Computed values

Zr$_7$N$_8$ [P$\bar{3}$m1, #164] was studied in DFT (r2SCAN), where its calculated band gap equals 0.00 eV.
Within DFT (r2SCAN), Zn3Be13O16 [I-43m] is found to have a calculated band gap of 5.57 eV.
Within DFT (r2SCAN), TaIr5Zn2 [I4/mmm] is found to have a bulk modulus of 272 GPa.
Within r2SCAN+rVV10, Ba$_3$GeO [Im$\bar{3}$, #204] is found to have a volume of 30.6 Å³/atom.
A neutral Pd vacancy in Pd$_2$Ta [Immm, #71] was studied in r2SCAN with the RPA's correction, where its energy of a vacancy of Pd with the RPA's correction equals 2.80 eV.
Within DFT (r2SCAN), the (113) face of Mg$_2$SeS [P$\bar{4}$m2, #115] is found to have a surface energy of 0.76 J/m2.
When GaFeO3 (orthorhombic, Pna21) is measured, the density is 5.53 g/cm³ (single crystal, X-ray density, Ga(2-x)Fe(x)O3 with x near 1, X-ray diffraction). Within r2SCAN+U, GaFeO$_3$ [P2$_1$/m, #11] is found to have a density of 5.32 g/cm³ and an energy above competing phases of 33 meV/atom.
LuCo [Pm-3m] (elements: metals) was studied in DFT (r2SCAN), where its energy of the cheapest swap of two unlike atoms equals 3.57 eV.